Simulation summary

A surface Ga atom (bonded to 3 O, and to Cl of the adsorbate; 0.1 Å below the adsorbate-free surface's top heavy atom; one of 4 alike) beside reacted SiCl4 (split into Cl2Si (on O) and 2 × Cl (on Ga)) on clean (010) surface of β-Ga2O3 (adsorption density 0.73 nm⁻²) was studied in HSE06 ΔSCF on r2SCAN+rVV10 geometries (remark: its lab check passed, but had no case like this; the surface is metastable, as it has a lower form; other products may be lower), where its XPS chemical shift of Ga 2p3/2 from the substrate component equals 0.42 eV.
A surface Ga atom (bonded to 3 N, and to N of the adsorbate; level with the adsorbate-free surface's top heavy atom; Ga-N 1.91 to 1.96 Å, Ga-adsorbate N 2.03 Å) beside the adsorbed product of the step NH3 → NH2* + H* (NH3 dissociates at a bond to H) on bare GaN(10-10) surface (adsorption density 1.01 nm⁻²) was studied in r2SCAN ΔSCF on r2SCAN+rVV10 geometries (remark: its lab check passed, but had no case like this; the product may have lower forms), where its XPS chemical shift of Ga 2p3/2 from the substrate component equals 0.79 eV, its initial-state term of ΔE_B(Ga 2p3/2) relative to the substrate line equals 0.56 eV and its final-state (screening) contribution to the Ga 2p3/2 binding energy shift from the substrate line equals 0.23 eV.